Computed values

cubic SrTiO$_{3}$ (Pm$\bar{3}$m, cubic), Ti-site Sc by r2SCAN → QTAIM charge of the Sc atom with the defect in the +1 charge state 2.06 e, QTAIM charge of the Sc atom with the defect in the -1 charge state 2.06 e
anatase TiO$_{2}$, Ti-site Sc by r2SCAN → QTAIM charge of the Sc atom with the defect in the +1 charge state 2.12 e
five-coordinate site of ScF$_{3}$(100), top Sc atom (originally bonded to 5 F) carrying 3 NH2 (the surface has 3 F fewer), A = 1.62 nm² per surface cell by r2SCAN+rVV10 (remark: a state may be metastable; includes a rearrangement of the surface) → Bader atomic charge of Sc 2.17 e, total ligand charge from Bader analysis -1.84 e, outward relaxation of the Sc atom -0.01 Å, minimum bond length of the Sc atom to the surface 2.04 Å, number of unbroken bonds between the Sc atom and the surface 3